Computed values

asymmetric 87° grain boundary (1 -1 4)/(-1 1 -1) in L10 TiAl by DFT-PBEsol (remark: not checked against measurements; sensitive to the k-points) => GB energy 1.28 J m-2